Ta2AuC (space group P63/mmc) | r2SCAN | occupation n_5d per Ta atom 3.9 | occupied Ta 5d band centre relative to EF -3.52 eV | occupation n_5d per Au atom 9.5 | occupied Au 5d band centre relative to EF -4.98 eV | occupation n_2p per C atom 3.3 | occupied C 2p band centre relative to EF -5.19 eV
BaRhPt2Ga4 (space group R-3m) | r2SCAN | occupation n_4s per Ga atom 1.2 | occupied Ga 4s band centre relative to EF -6.78 eV | occupation n_4p per Ga atom 2.2 | occupied Ga 4p band centre relative to EF -3.75 eV
Sc4NiPd2 (space group No. 166) | r2SCAN | occupation n_3d per Sc atom 1.8 | occupied Sc 3d band centre relative to EF -2.07 eV | occupation n_3d per Ni atom 8.9 | occupied Ni 3d band centre relative to EF -2.05 eV | occupation n_4d per Pd atom 9.2 | occupied Pd 4d band centre relative to EF -4.06 eV
Cr2NiRh9 (space group P4/mmm) | r2SCAN | occupation n_3d per Cr atom 4.9 | occupied Cr 3d band centre relative to EF -2.37 eV | occupation n_3d per Ni atom 8.7 | occupied Ni 3d band centre relative to EF -2.14 eV | occupation n_4d per Rh atom 8.2 | occupied Rh 4d band centre relative to EF -3.10 eV
TaMo2Cr (space group No. 216) | r2SCAN | occupation n_5d per Ta atom 3.9 | occupied Ta 5d band centre relative to EF -2.38 eV | occupation n_4d per Mo atom 5.2 | occupied Mo 4d band centre relative to EF -2.57 eV | occupation n_3d per Cr atom 5.1 | occupied Cr 3d band centre relative to EF -1.65 eV
BaNi2Ge (space group No. 166) | r2SCAN | occupation n_4p per Ge atom 3.6 | occupied Ge 4p band centre relative to EF -3.30 eV
CsAg2LaBr6 (space group C2/m) | r²SCAN+rVV10 | occupation n_5p per Cs atom 6.0 | cesium 5p band centre (filled states only, valence band top at zero) -7.62 eV | occupation n_4d per Ag atom 9.9 | silver 4d band centre (filled states only, valence band top at zero) -2.46 eV | occupation n_5d per La atom 1.6 | occupation n_4f per La atom 0.2
Tl2GeSe3 (space group No. 2) | r²SCAN+rVV10 | occupation n_6s per Tl atom 1.9 | thallium 6s band centre (filled states only, valence band top at zero) -4.47 eV | occupation n_6p per Tl atom 1.0 | occupation n_4s per Ge atom 1.3 | germanium 4s band centre (filled states only, valence band top at zero) -9.56 eV | occupation n_4p per Ge atom 2.3
Mn4CuZnN2 (space group Amm2) | r2SCAN | occupation n_2p per N atom 4.4 | occupied N 2p band centre relative to EF -5.61 eV
Tl4PoCl2 (space group No. 122) | r²SCAN+rVV10 | occupation n_6s per Tl atom 1.8 | thallium 6s band centre (filled states only, valence band top at zero) -4.93 eV | occupation n_6p per Tl atom 1.0 | occupation n_6p per Po atom 4.3 | polonium 6p band centre (filled states only, valence band top at zero) -1.47 eV | occupation n_3p per Cl atom 5.4
BaNi8As4 (space group No. 87) | r2SCAN | occupation n_5p per Ba atom 6.0 | occupied Ba 5p band centre relative to EF -14.00 eV | occupation n_3d per Ni atom 8.9 | occupied Ni 3d band centre relative to EF -2.07 eV | occupation n_4s per As atom 1.7 | occupied As 4s band centre relative to EF -12.31 eV
FeTa2S4 (space group No. 164) | r²SCAN+rVV10 | occupation n_3d per Fe atom 6.6 | occupied Fe 3d band centre relative to EF -2.93 eV | occupation n_5d per Ta atom 4.0 | occupied Ta 5d band centre relative to EF -3.49 eV | occupation n_3p per S atom 4.5 | occupied S 3p band centre relative to EF -4.53 eV